Computed values

r²SCAN run on Ru4SrB4 [P4_2/n] finished: Sr 4d contribution to N(E_F) in states per eV per Sr atom = 0.31, Ru 4d contribution to N(E_F) in states per eV per Ru atom = 1.36, B 2p contribution to N(E_F) in states per eV per B atom = 0.21
r²SCAN run on CaSr4B3N6 [Im-3m] finished: Sr 4d contribution to N(E_F) in states per eV per Sr atom = 0.77, Ca 3d contribution to N(E_F) in states per eV per Ca atom = 1.04, B 2p contribution to N(E_F) in states per eV per B atom = 0.31, N 2p contribution to N(E_F) in states per eV per N atom = 0.11
r²SCAN run on GaTa2Hf [Cmcm] finished: Hf 5d contribution to N(E_F) in states per eV per Hf atom = 1.09, Ta 5d contribution to N(E_F) in states per eV per Ta atom = 0.82, Ga 4s contribution to N(E_F) in states per eV per Ga atom = 0.017, Ga 4p contribution to N(E_F) in states per eV per Ga atom = 0.25
r²SCAN run on Ti2Ru3Ge [Cmmm] finished: Ti 3d contribution to N(E_F) in states per eV per Ti atom = 0.19, Ru 4d contribution to N(E_F) in states per eV per Ru atom = 0.049, Ge 4s contribution to N(E_F) in states per eV per Ge atom = 0.005, Ge 4p contribution to N(E_F) in states per eV per Ge atom = 0.019
r²SCAN run on Pt2Fe [P-62m] finished: Fe 3d contribution to N(E_F) in states per eV per Fe atom = 0.65, Pt 5d contribution to N(E_F) in states per eV per Pt atom = 0.35
r²SCAN run on ZnCo5Mg2B2 [P4/mbm] finished: Co 3d contribution to N(E_F) in states per eV per Co atom = 0.60, Zn 3d contribution to N(E_F) in states per eV per Zn atom = 0.015, B 2p contribution to N(E_F) in states per eV per B atom = 0.13
r²SCAN run on Sc2Pd9Cu [P4/mmm] finished: Sc 3d contribution to N(E_F) in states per eV per Sc atom = 0.57, Pd 4d contribution to N(E_F) in states per eV per Pd atom = 0.86, Cu 3d contribution to N(E_F) in states per eV per Cu atom = 0.43
r2SCAN+rVV10 run on Bi2Sc3Se [C2/m] finished: Sc 3d contribution to N(E_F) in states per eV per Sc atom = 0.72, Bi 6s contribution to N(E_F) in states per eV per Bi atom = 0.004, Bi 6p contribution to N(E_F) in states per eV per Bi atom = 0.097, Se 4p contribution to N(E_F) in states per eV per Se atom = 0.040
r²SCAN run on Ga7Ni2La3 [R-3m] finished: La 5d contribution to N(E_F) in states per eV per La atom = 0.63, La 4f contribution to N(E_F) in states per eV per La atom = 0.081, Ni 3d contribution to N(E_F) in states per eV per Ni atom = 0.47, Ga 4s contribution to N(E_F) in states per eV per Ga atom = 0.036, Ga 4p contribution to N(E_F) in states per eV per Ga atom = 0.27
r²SCAN run on SnRh2La2 [C2/c] finished: La 5d contribution to N(E_F) in states per eV per La atom = 0.67, La 4f contribution to N(E_F) in states per eV per La atom = 0.078, Rh 4d contribution to N(E_F) in states per eV per Rh atom = 0.50, Sn 5s contribution to N(E_F) in states per eV per Sn atom = 0.036, Sn 5p contribution to N(E_F) in states per eV per Sn atom = 0.50
r²SCAN run on CuSc2Tm [Pnma] finished: Tm 5d contribution to N(E_F) in states per eV per Tm atom = 0.81, Sc 3d contribution to N(E_F) in states per eV per Sc atom = 0.79, Cu 3d contribution to N(E_F) in states per eV per Cu atom = 0.067
r²SCAN run on GaYLa [Pnma] finished: La 5d contribution to N(E_F) in states per eV per La atom = 0.44, La 4f contribution to N(E_F) in states per eV per La atom = 0.048, Y 4d contribution to N(E_F) in states per eV per Y atom = 0.41, Ga 4s contribution to N(E_F) in states per eV per Ga atom = 0.011, Ga 4p contribution to N(E_F) in states per eV per Ga atom = 0.14
r²SCAN run on Ga3Pd2RhHf3 [P-6] finished: Hf 5d contribution to N(E_F) in states per eV per Hf atom = 0.32, Rh 4d contribution to N(E_F) in states per eV per Rh atom = 0.20, Pd 4d contribution to N(E_F) in states per eV per Pd atom = 0.096, Ga 4s contribution to N(E_F) in states per eV per Ga atom = 0.014, Ga 4p contribution to N(E_F) in states per eV per Ga atom = 0.13
r²SCAN run on AgPd3Ca2Sb4 [P-4m2] finished: Ca 3d contribution to N(E_F) in states per eV per Ca atom = 0.17, Pd 4d contribution to N(E_F) in states per eV per Pd atom = 0.23, Ag 4d contribution to N(E_F) in states per eV per Ag atom = 0.075, Sb 5s contribution to N(E_F) in states per eV per Sb atom = 0.037, Sb 5p contribution to N(E_F) in states per eV per Sb atom = 0.39
r²SCAN run on ScFe6Si6 [P6/mmm] finished: Sc 3d contribution to N(E_F) in states per eV per Sc atom = 0.69, Fe 3d contribution to N(E_F) in states per eV per Fe atom = 0.51, Si 3p contribution to N(E_F) in states per eV per Si atom = 0.13
r²SCAN run on CuPd2MgH [P4/mmm] finished: Pd 4d contribution to N(E_F) in states per eV per Pd atom = 0.067, Cu 3d contribution to N(E_F) in states per eV per Cu atom = 0.052, H 1s contribution to N(E_F) in states per eV per H atom = 0.027
r²SCAN run on Zn5PtZr [P4/mmm] finished: Zr 4d contribution to N(E_F) in states per eV per Zr atom = 0.90, Pt 5d contribution to N(E_F) in states per eV per Pt atom = 0.16, Zn 3d contribution to N(E_F) in states per eV per Zn atom = 0.007
r²SCAN run on Ga2NiV [P4/mmm] finished: V 3d contribution to N(E_F) in states per eV per V atom = 0.55, Ni 3d contribution to N(E_F) in states per eV per Ni atom = 0.38, Ga 4s contribution to N(E_F) in states per eV per Ga atom = 0.014, Ga 4p contribution to N(E_F) in states per eV per Ga atom = 0.16
r²SCAN run on Na3Pd5F12 [C2/m] finished: Pd 4d contribution to N(E_F) in states per eV per Pd atom = 0.29, F 2p contribution to N(E_F) in states per eV per F atom = 0.022
r²SCAN run on ZnSc2B6 [Pbam] finished: Sc 3d contribution to N(E_F) in states per eV per Sc atom = 0.43, Zn 3d contribution to N(E_F) in states per eV per Zn atom = 0.030, B 2p contribution to N(E_F) in states per eV per B atom = 0.11
r²SCAN run on CuNiNb [Immm] finished: Nb 4d contribution to N(E_F) in states per eV per Nb atom = 1.05, Ni 3d contribution to N(E_F) in states per eV per Ni atom = 0.57, Cu 3d contribution to N(E_F) in states per eV per Cu atom = 0.12
r2SCAN+rVV10 run on rhenium(VI) chloride (ReCl6) [R-3] finished: Re 5d contribution to N(E_F) in states per eV per Re atom = 1.69, Cl 3p contribution to N(E_F) in states per eV per Cl atom = 0.29
r²SCAN run on PtAu8Zn2 [C2/m] finished: Pt 5d contribution to N(E_F) in states per eV per Pt atom = 0.43, Au 5d contribution to N(E_F) in states per eV per Au atom = 0.093, Zn 3d contribution to N(E_F) in states per eV per Zn atom = 0.005
r²SCAN run on Sn2CuPdLa [P2_1/m] finished: La 5d contribution to N(E_F) in states per eV per La atom = 0.66, La 4f contribution to N(E_F) in states per eV per La atom = 0.11, Pd 4d contribution to N(E_F) in states per eV per Pd atom = 0.22, Cu 3d contribution to N(E_F) in states per eV per Cu atom = 0.11, Sn 5s contribution to N(E_F) in states per eV per Sn atom = 0.052, Sn 5p contribution to N(E_F) in states per eV per Sn atom = 0.39
r²SCAN run on Ta6CN [P-31c] finished: Ta 5d contribution to N(E_F) in states per eV per Ta atom = 0.94, C 2p contribution to N(E_F) in states per eV per C atom = 0.073, N 2p contribution to N(E_F) in states per eV per N atom = 0.042
r²SCAN run on MgZn2Ga6 [C2/c] finished: Zn 3d contribution to N(E_F) in states per eV per Zn atom = 0.011, Ga 4s contribution to N(E_F) in states per eV per Ga atom = 0.054, Ga 4p contribution to N(E_F) in states per eV per Ga atom = 0.29
r²SCAN run on Ga2La6Si [Immm] finished: La 5d contribution to N(E_F) in states per eV per La atom = 0.98, La 4f contribution to N(E_F) in states per eV per La atom = 0.092, Ga 4s contribution to N(E_F) in states per eV per Ga atom = 0.010, Ga 4p contribution to N(E_F) in states per eV per Ga atom = 0.37, Si 3p contribution to N(E_F) in states per eV per Si atom = 0.19
r²SCAN run on Mo5Ti [Cmmm] finished: Ti 3d contribution to N(E_F) in states per eV per Ti atom = 0.50, Mo 4d contribution to N(E_F) in states per eV per Mo atom = 0.44
r²SCAN run on Pd12ZrY3 [P4/mmm] finished: Y 4d contribution to N(E_F) in states per eV per Y atom = 0.31, Zr 4d contribution to N(E_F) in states per eV per Zr atom = 0.42, Pd 4d contribution to N(E_F) in states per eV per Pd atom = 0.078
r²SCAN run on Sc4BBi2 [I4/mmm] finished: Sc 3d contribution to N(E_F) in states per eV per Sc atom = 1.10, B 2p contribution to N(E_F) in states per eV per B atom = 0.052, Bi 6s contribution to N(E_F) in states per eV per Bi atom = 0.006, Bi 6p contribution to N(E_F) in states per eV per Bi atom = 0.042
r²SCAN run on Yb2Co12P7 [P-6] finished: Yb 5d contribution to N(E_F) in states per eV per Yb atom = 0.19, Yb 4f contribution to N(E_F) in states per eV per Yb atom = 2.29, Co 3d contribution to N(E_F) in states per eV per Co atom = 0.30, P 3p contribution to N(E_F) in states per eV per P atom = 0.10
r²SCAN run on Sn4Co [P3_121] finished: Co 3d contribution to N(E_F) in states per eV per Co atom = 0.63, Sn 5s contribution to N(E_F) in states per eV per Sn atom = 0.074, Sn 5p contribution to N(E_F) in states per eV per Sn atom = 0.18